Computed values

Q: What does PBEsol give for the CoIn₂(100) surface in Fddd (film 3.9 angstroms in thickness)?
A: The net spin moment is 0.32 Bohr magnetons per atom.

Q: What does HISS give for a (001) surface slab of Pb₂RuBiO₆ (thickness: approx. 8 Å, indexing: ordered cell, substitution: Sn for outermost Pb)?
A: The net spin moment is 0.30 Bohr magnetons per atom.

Q: What does PBEsol give for the FeIr₂Rh(100) surface in I4̄m2 (film 5.6 angstroms in thickness)?
A: The net spin moment is 0.83 Bohr magnetons per atom.

Task: estimate the PBEsol result for the Rb₄NiO₄(010) surface in C2/m (film 6.3 angstroms in thickness).
Answer: net spin moment 0.22 Bohr magnetons per atom

Task: estimate the HSE06 result for the Ni₅Si(010) surface in Pmmn (film 10.9 angstroms in thickness) (remark: doubtful: the cells may be in different spin or electronic states, so their differences needn't come from the stated change).
Answer: net spin moment 0.50 Bohr magnetons per atom

Task: estimate the LDA+SOC result for NpP in Pm-3m.
Answer: net spin moment 1.57 Bohr magnetons per atom

Task: estimate the r²SCAN result for the FeNiB₂(010) surface in P2₁/m (film 7.5 angstroms in thickness).
Answer: net spin moment 0.36 Bohr magnetons per atom

Task: estimate the HSE06 result for Ru3Co2Ni in P3m1.
Answer: net spin moment 0.85 Bohr magnetons per atom